Computed values

UNCl [P4/nmm] by MS1 -> highest spin moment of any atom 1.973 μ_B
Co3RhTe4Br4 [R3m] by hybrid DFT (HSE06) (remark: doubtful: it includes the strain energy of another functional's geometry) -> E_form -0.47 eV atom⁻¹
Mg14GaSn [Amm2], neutral Mg monovacancy (V_Mg) (site 5 of 7), simulation box of 32 atoms by hybrid DFT (HSE06) -> density of states within about 0.4 eV of the Fermi energy 0.330 states/eV per atom
ordered ZnS0.875Se0.125 [P-4m2] by HSE12 -> computed max. energy gap near EF 3.466 eV, computed ε(lowest unoccupied) − ε(highest occupied) 3.466 eV
Co2Ag2Cu(001) slab [C2/m], d_slab = 16.6 Å by DFT (PBEsol) -> density of states within about 0.2 eV of the Fermi energy 1.133 states/eV per atom, spin polarisation in the vicinity of the Fermi level -72.99 %, highest spin moment of any atom 1.769 μ_B
Mg2Al2Se3Te2 [P-3m1] by vdW-DF2 -> computed max. energy gap near EF 1.825 eV, computed ε(lowest unoccupied) − ε(highest occupied) 1.825 eV
Y3AsS2(11-20) slab [P-3m1], d_slab = 5.9 Å by HSE12 -> density of states within about 0.2 eV of the Fermi energy 0.254 states/eV per atom
SnTe2 [R-3m], sheet, 1 layer by r2SCAN+D3(BJ) (remark: doubtful: this method may have relaxed the cell to another structure than the given one) -> E_form -0.09 eV atom⁻¹
NpOSe(100) slab [P4/nmm], d_slab = 5.7 Å by SOGGA (remark: doubtful) -> work function φ 4.30 eV
V5RhSi2 [P-4m2], Cu substituting for Rh (Cu_Rh), 1/4 substitution by DFT (r2SCAN) -> density of states within about 0.4 eV of the Fermi energy 0.698 states/eV per atom
Si8C2Sn5Ge [Amm2] by DFT (r2SCAN) -> ρ_calc 4.451 g/cm^3, average nearest-neighbor distance 2.226 Å, unit-cell parameter a 7.872 Å, lattice parameter b 7.787 Å, lattice parameter c 11.14 Å, mean separation ⟨d⟩ between germanium and its 4 closest neighbors 2.478 Å
Ta3W13 [Amm2] by DFT-LDA (remark: doubtful: it includes the strain energy of another functional's geometry) -> E_form -0.06 eV atom⁻¹